Computed values

ωB97X-D3(BJ) predicts that the gas-phase reaction MoOF4 + SiH3NHSiH3 → Mo(N(SiH3)2)(OH)F4 (second reactant: a molecular model of an imide bridge; surface modeled: silicon nitride) has a Hirshfeld charge of Mo in the first reactant of 1.13 e, a length of the reacting H–N bond in the second reactant of 1.01 angstrom and a H-N Mayer BO (reacting bond, reactant 2) of 0.91.
ωB97X-D3(BJ) predicts that the gas-phase reaction MoOF4 + B(OH)(OSiH3)2 → Mo(OB(OSiH3)2)(OH)F4 (second reactant: a molecular model of boron's hydroxyl; surface modeled: silica) has a Hirshfeld charge of Mo in the first reactant of 1.13 e, a length of the reacting H–O bond in the second reactant of 0.96 angstrom and a H-O Mayer BO (reacting bond, reactant 2) of 0.91.
ωB97X-D3(BJ) predicts that the addition MoO2Br2(g) + N2H4(g) → MoO(NH2NH)(OH)Br2(g) has a Hirshfeld charge of Mo in the first reactant of 0.83 e, a length of the reacting H–N bond in the second reactant of 1.02 angstrom and a H-N Mayer BO (reacting bond, reactant 2) of 0.99.
ωB97X-D3(BJ) gives the gas-phase addition MoOCl4 + HI → Mo(OH)Cl4I a Hirshfeld charge of Mo in the first reactant of 0.82 e, a length of the reacting H–I bond in the second reactant of 1.61 angstrom and a H-I Mayer BO (reacting bond, reactant 2) of 0.99.
ωB97X-D3(BJ) gives the gas-phase addition MoO2Cl2 + CH4 → Mo(CH3O)(OH)Cl2 a Hirshfeld charge of Mo in the first reactant of 0.89 e, a length of the reacting H–C bond in the second reactant of 1.10 angstrom and a H-C Mayer BO (reacting bond, reactant 2) of 1.00.
ωB97X-D3(BJ) predicts that the gas-phase reaction MoOF4 + SiH(OSiH3)3 → Mo(Si(OSiH3)3)(OH)F4 (second reactant: a molecular model of a hydride; surface modeled: silica) has a Hirshfeld charge of Mo in the first reactant of 1.13 e, a length of the reacting H–Si bond in the second reactant of 1.47 angstrom and a H-Si Mayer BO (reacting bond, reactant 2) of 0.97.
ωB97X-D3(BJ) gives the addition MoOCl3(g) + BH3(g) → MoH(BH2O)Cl3(g) a Hirshfeld charge of Mo in the first reactant of 0.76 e, a length of the reacting B–H bond in the second reactant of 1.20 angstrom, a B-H Mayer BO (reacting bond, reactant 2) of 0.98 and a charge on the boron centre in the second reactant by Hirshfeld partitioning of 0.18 e.
ωB97X-D3(BJ) predicts that the gas-phase oxidative addition Mo(CH2CHCH2)Cp(CO) + HCl → MoH(CH2CHCH2)CpCl(CO) has a Hirshfeld charge of Mo in the first reactant of 0.43 e, a length of the reacting Cl–H bond in the second reactant of 1.28 angstrom, a Cl-H Mayer BO (reacting bond, reactant 2) of 0.99 and a charge on the chlorine centre in the second reactant by Hirshfeld partitioning of -0.13 e.
ωB97X-D3(BJ) gives the gas-phase oxidative addition MoCp2 + H2O → MoHCp2(OH) a Hirshfeld charge of Mo in the first reactant of 0.36 e, a length of the reacting O–H bond in the second reactant of 0.96 angstrom, an O-H Mayer BO (reacting bond, reactant 2) of 1.00 and a charge on the oxygen centre in the second reactant by Hirshfeld partitioning of -0.33 e.